Computed values

formula  symmetry  method  result
AgAuH6K2  I4/mmm  HSE06  density 4.268 g/cm³; mean distance to the nearest neighbour 1.930 Å; lattice constant a 5.826 Å; lattice constant c 8.921 Å; mean distance from Au to its 2 nearest neighbours 1.645 Å; mean distance from Ag to its 2 nearest neighbours 1.719 Å
AsGaInSb  P2_1/m  PBEsol  density 6.679 g/cm³; mean distance to the nearest neighbour 2.669 Å; lattice constant a 3.802 Å; lattice constant b 4.974 Å; lattice constant c 10.06 Å; β of the conventional cell 94.94 °